{"compound": "H_i defect in amorphous In-La oxide, cation ratio In:La = 5:1", "system": "averaged over sites", "method": "DD-PBE0", "remark": "a learned potential made the glass; not checked against measurements", "lowest barrier for a single proton hop to another O in the +1 charge state [eV]": 0.65, "lowest barrier for a single H hop between metal atoms, charge state -1 [eV]": 0.57}
{"compound": "beryllium and hafnium co-doped zinc blende GaN, 4.17 at.% Be and 4.17 at.% Hf on the cation sublattice", "system": "σ = 0, single SQS configuration, Ga44Be2Hf2N48", "method": "PBEsol", "remark": "not checked against measurements", "unit-cell dimension a [Å]": 4.497}